First-principles data

r2SCAN+rVV10 gives trigonal ordered Cs₀.₅K₀.₅HgSb in P3̄m1 a small-sphere absorption in water over the 400–700 nm range of 9.5 μm²/μm³ and a small-sphere absorption in water over the 700–1350 nm range of 3.0 μm²/μm³. r²SCAN gives orthorhombic ZnPt₂La in Pmmn a small-sphere absorption in water over the 400–700 nm range of 16 μm²/μm³ and a small-sphere absorption in water over the 700–1350 nm range of 4.4 μm²/μm³. r²SCAN predicts that Zr3Nb2Sn3 in P63/mcm has a small-sphere absorption in water over the 400–700 nm range of 14 μm²/μm³ and a small-sphere absorption in water over the 700–1350 nm range of 4.2 μm²/μm³. r²SCAN gives tetragonal Pt₂RhNi in P4/mmm a small-sphere absorption in water over the 400–700 nm range of 11 μm²/μm³ and a small-sphere absorption in water over the 700–1350 nm range of 2.7 μm²/μm³. r2SCAN+rVV10 gives orthorhombic YTe₂Se in Cmcm a small-sphere absorption in water over the 400–700 nm range of 27 μm²/μm³ and a small-sphere absorption in water over the 700–1350 nm range of 1.1 μm²/μm³. r²SCAN predicts that monoclinic Ca₇Si₃N₂ in P2/m has a small-sphere absorption in water over the 400–700 nm range of 11 μm²/μm³ and a small-sphere absorption in water over the 700–1350 nm range of 5.5 μm²/μm³. r²SCAN predicts that LaPd4As2 in Cmmm has a small-sphere absorption in water over the 400–700 nm range of 19 μm²/μm³ and a small-sphere absorption in water over the 700–1350 nm range of 6.8 μm²/μm³. r2SCAN+rVV10 gives tetragonal Bi₄Pt₃RhBa₂ in P4̄m2 a small-sphere absorption in water over the 400–700 nm range of 21 μm²/μm³ and a small-sphere absorption in water over the 700–1350 nm range of 7.6 μm²/μm³.